Computed values

crystal & symmetry & system & functional & remark & result \\
\hline
Ba$_2$P & Cmce & - & r2SCAN+rVV10 & - & energy above the hull (EAH) 23 meV per atom; E$_{coh}$ 3.70 eV atom⁻¹; Fermi-level density of states 0.22 per eV per atom; band-structure Sommerfeld coefficient γ$_{band}$ 1.56 mJ/(mol K²); density ρ 3.45 g cm⁻³ \\
Sr$_5$Ga$_6$O$_{14}$ & P2$_1$/c & Mg substituting for Ga, site 4e, (x, y, z) = (0.27, 0.09, 0.75), μ limit with the lowest defect E$_{form}$ & r2SCAN with HSE06 band edges & - & defect formation enthalpy with the Fermi energy at midgap 0.61 eV \\
BaSr$_4$Au$_2$O$_8$ & I4/mmm & Ba-on-Au antisite defect & r2SCAN with HSE06 band edges & further charges may be stable & (0/1−) level relative to the valence band maximum 1.39 eV; (0/1−) level's depth below the conduction band minimum 1.63 eV \\
a-In0.1429Ga0.1429Zn0.1429O0.5714 & - & Mo-for-In substitution, mean across sites & HSE06 & this method failed its lab check; a learned potential made the glass; only 1 of 6 sites gave a value & effective correlation energy U_eff at q = 0 0.73 eV \\
WO$_2$F & C2/c & - & HSE06 & - & ion-clamped dielectric constant 7.22; RI 2.69; birefringence 1.152; reflectance R (hν < E$_g$) 0.209; optical polarizability 9.53 Å³ per formula unit \\
EuTl$_3$ & Pm-3m & - & PBEsol & - & current-weighted average electron MFP ⟨ℓ⟩ at room temperature 6.5 nm; current spin polarisation magnitude abs(P) 0.0 % \\
Mg$_4$P$_6$N$_{12}$Te & I-43m & 600 K & r2SCAN & - & 50% thermal conductivity accumulation frequency 64 cm^-1; 90% thermal conductivity accumulation frequency 254 cm^-1 \\
FeCo$_2$Ni & Cmme & - & r2SCAN with spin–orbit coupling & - & MAE per unit volume 0.54 MJ/m³; MCA energy 0.037 meV per magnetic atom; anisotropy field 0.71 T; hardness parameter κ 0.43; BH_max limit 675 kJ/m³ \\
Ti$_4$IrPd & P4/mmm & 193Ir Mössbauer spectrum & r2SCAN & - & Ir quadrupole splitting -1.91 mm/s; Ir-site V$_{zz}$ -12.4 ×10²¹ V/m²; EFG asymmetry parameter η at the Ir site 0.00 \\
CuCoZrS$_4$ & Imma & - & HSE06 with spin–orbit coupling & - & Seebeck coefficient S$_a$ of the undoped material at 600 K -238 μV K⁻¹; Seebeck coefficient S$_a$ of the undoped material at 900 K -140 μV K⁻¹; thermopower S (undoped, b direction, 600 K) -415 μV K⁻¹; thermopower S (undoped, b direction, 900 K) -191 μV K⁻¹; Seebeck tensor component S$_{cc}$ at 600 K without doping 352 μV K⁻¹; Seebeck tensor component S$_{cc}$ at 900 K without doping 269 μV K⁻¹ \\
ordered Mg$_{0.25}$Cd$_{0.75}$O & P-43m & - & GW (G0W0 from r2SCAN) & - & computed electronic band gap 2.08 eV \\
TlCuMnSe$_2$ & I-4m2 & - & r2SCAN with spin–orbit coupling & - & orbital moment μ$_L$ of Mn with magnetisation parallel to [1 −1 0] 0.020 μB; orbital moment μ$_L$ of Mn with magnetisation parallel to [110] 0.020 μB \\
Ag$_2$SiS$_3$ & Cmc2$_1$ & - & r2SCAN & - & hole effective mass including the polaron correction 1.6 m_e \\
V$_6$AuSb & Pm-3 & 197Au Mössbauer spectrum & r2SCAN & - & Au quadrupole splitting 0.43 mm/s; Au-site V$_{zz}$ 4.06 ×10²¹ V/m²; EFG asymmetry parameter η at the Au site 0.00 \\
MgPt3O6 & Cmmm & F on O's site, site 4j at 0 0.15 0.5 & HSE06 & - & (1+/1−) level relative to the valence band maximum 0.42 eV; (1+/1−) level's depth below the conduction band minimum 0.91 eV \\
BaZn$_3$Sn$_4$O$_{12}$ & Im-3 & Sb substituting for Sn, at the chemical potential limit most favorable to the defect & r2SCAN with HSE06 band edges & further charges may be stable & defect formation enthalpy with the Fermi energy at midgap -1.17 eV \\
Y$_3$Cu$_3$Al & C2/m & - & r2SCAN & - & unscreened plasma frequency 2.43 eV; r.m.s. Fermi speed 2.53 ×10⁵ m/s; ρ$_0$ × λ 22.9 ×10⁻¹⁶ Ω m²; plasma frequency along the direction where it is lowest 1.47 eV; largest intraband plasma frequency 3.54 eV; ρ$_{0λ}$ along the best axis 11.0 ×10⁻¹⁶ Ω m² \\
B1 aluminium nitride & - & Al self-interstitial & DD-RSH-CAM & further charges may be stable & (1−/2−) level relative to the valence band maximum 6.15 eV; (1−/2−) level's depth below the conduction band minimum 0.63 eV; (2−/3−) level relative to the valence band maximum 6.20 eV; (2−/3−) level's depth below the conduction band minimum 0.57 eV \\
CePuPBr2 & P3m1 & - & r2SCAN+rVV10 & - & R at λ = 450 nm 22 %; R at λ = 550 nm 18 %; R at λ = 633 nm 16 %; R at λ = 650 nm 15 % \\
NbCoP & Pnma & - & r2SCAN with spin–orbit coupling & - & MAE per unit volume 0.58 MJ/m³; MCA energy 0.14 meV per magnetic atom; anisotropy field 6.1 T; hardness parameter κ 3.58; BH_max limit 11 kJ/m³ \\
Na$_2$Li$_2$OsO$_6$ & P-31m & 189Os Mössbauer spectrum & r2SCAN & - & eQV_zz(Os) 1.41 mm/s; Os-site V$_{zz}$ 1.98 ×10²¹ V/m²; EFG asymmetry parameter η at the Os site 0.00 \\
Y3Mg3CuAuAl & P-6 & - & r2SCAN & - & Au-site V$_{zz}$ 22.4 ×10²¹ V/m²; EFG asymmetry parameter η at the Au site 0.00 \\
HfNiIrPt & Pmmm & 193Ir Mössbauer spectrum & r2SCAN & - & Ir quadrupole splitting 2.01 mm/s; Ir-site V$_{zz}$ 11.5 ×10²¹ V/m²; EFG asymmetry parameter η at the Ir site 0.91 \\
sulvanite-type copper tantalum telluride & - & - & GW (G0W0 from r2SCAN) & - & computed electronic band gap 1.88 eV \\
Si$_{0.875}$Ge$_{0.0625}$Sn$_{0.0625}$/SiGe (Ge fraction 0.6875) interface grown on Si$_{0.5}$Ge$_{0.5}$(001) & - & - & HSE06 with spin–orbit coupling & the electron barrier from the first layer into the second missed its lab check & CBO (Si$_{0.3125}$Ge$_{0.6875}$ relative to Si$_{0.875}$Ge$_{0.0625}$Sn$_{0.0625}$) 0.317 eV \\
SrP$_2$ & P2$_1$/c & - & r2SCAN with spin–orbit coupling & The undoped crystal's own electrons and holes change the coefficient by 10 μV/K or more up to 10¹⁸ per cm³ at 900 K, and the second set's often at heavier doping and lower temperature too. Those values hang on the gap, and on giving electrons and holes the same relaxation time. r2SCAN usually makes a gap too narrow. HSE06 gives these bands a gap of 1.44 eV & thermopower S at 600 K (undoped, direction of second-highest electrical conductivity) 83 μV K⁻¹ \\
MgSiAsP & I212121 & Si vacancy & HSE06 & further charges may be stable & (0/2−) level's depth below the conduction band minimum 0.08 eV \\
HfMnRhPt & I-4m2 & - & r2SCAN with spin–orbit coupling & - & MAE per unit volume 0.61 MJ/m³; MCA energy 0.25 meV per magnetic atom; anisotropy field 1.8 T \\
Al$_2$Se$_5$ & C2/m & - & HSE06 with spin–orbit coupling & - & intrinsic carrier concentration at 900 K 5.5e+14 cm^-3 \\
TlCd(NO$_2$)$_3$ & R3 & - & r2SCAN & - & √⟨u_c²⟩ of O at 298 K 0.163 Å; root mean square atomic displacement (O, ⊥ c, 298 K) 0.160 Å \\
ordered Hg$_{0.25}$Zn$_{0.75}$O & Pmn2$_1$ & - & HSE06 with spin–orbit coupling & - & undoped Seebeck coefficient at 600 K in the density-of-states scattering model -1014 μV K⁻¹; undoped Seebeck coefficient at 900 K in the density-of-states scattering model -667 μV K⁻¹ \\
Mn$_2$Ir$_6$B & Fm-3m & - & r2SCAN with spin–orbit coupling & - & Mn orbital moment for magnetization along the c axis 0.057 μB; local orbital moment on Mn for spin quantisation along the a axis 0.066 μB \\